First-principles data

r2SCAN+U run on lithium iron oxide Li₂FeO₃ (space group C2/m, No. 12) finished: volume = 8.6 Å³ per atom
r2SCAN run on Pd5Cl14 (space group C2/m) finished: volume = 24.2 Å³ per atom